Computed values

| formula | space group | system | theory | remark | result | measured |
|---|---|---|---|---|---|---|
| vanadium silicide V3Si | #221 | - | AM05 | - | ΔH_f -0.4 eV atom⁻¹ | V3Si (cubic, Pm-3n): formation enthalpy -150.7 kJ/mol |
| Al3AsBSb3 | #160 | - | r2SCAN+SOC | - | near-Fermi-level density of states (DOS, window half-width ≈ 0.2 eV) 0.015 states/eV per atom | - |
| Y2GaGe | Amm2 | - | PET-MAD-S 1.6 (machine-learned potential) | - | volume per atom 23 Å^3/atom | - |
| Pd10CdIn | C2/m | - | GGA-PBEsol | doubtful: it relaxed to a cell whose proportions differ from the given one's by over 8% | near-Fermi-level density of states (DOS, window half-width ≈ 0.4 eV) 0.938 states/eV per atom; Hill shear modulus 56.21 GPa; Young's modulus E in the Hill approximation 152.9 GPa; maximum zone-centre vibrational frequency of the computational cell 221.0 cm^-1; Pd5In–Pd5Cd mixing energy (Cmmm endmembers as reference) -2.332 meV atom⁻¹; Voigt-Reuss-Hill Poisson ratio ν_VRH 0.360 | - |
| LaScGa2 | P4/mmm | - | GGA-PBEsol | - | elastic modulus C13 54.02 GPa; elastic modulus C33 116.7 GPa; elastic modulus C44 56.30 GPa; direction-averaged Drude plasma frequency 3.727 eV; Drude ħω_p (ab-plane component) 4.088 eV; intraband plasma energy for polarisation parallel to the c axis 2.874 eV | - |
| Ti2Ru3PtAl2 | P4/mmm | - | OFR2 | - | ΔH_f -0.9 eV atom⁻¹ | - |
| gold tin antimonide Au2SnSb | #166 | +1.5% biaxial strain in the (11-20) plane | LDA | - | volume per atom 22 Å^3/atom | - |
| platinum nickel oxide PtNi3O6 | #146 | - | MVS | - | conduction-band effective mass 1.93 m_e | - |